Calculated properties

According to PW91, a two-dimensional structure of NbWTe₂S₂ (remark: doubtful: it includes the strain energy of another functional's geometry) has an energy of mixing from NbWS4 and NbWTe4 as such sheets of -6.596 meV/atom.
At the PBE level, a two-dimensional structure of NbWTe₃S (remark: doubtful: it includes the strain energy of another functional's geometry) shows an energy of mixing from NbWS4 and NbWTe4 as such sheets of 27.19 meV/atom.